Q: What does RPBE ΔSCF on r2SCAN+rVV10 geometries give for a surface W atom (bonded to H and 10 W, and to As of the adsorbate; level with the adsorbate-free surface's top heavy atom; one of 3 alike) beside reacted AsH3 (split into As (on W) and 3 × H (on W)) on adsorbate-free W (110) facet (0.88 nm⁻² coverage) (remark: its lab check passed, but had no case like this; other products may be lower)?
A: The core-level W 4f7/2 binding energy (from the Fermi level, calibrated to one measured line) is 31.29 eV and the core-level W 4f7/2 binding-energy shift (relative to the substrate's own line) is -0.10 eV.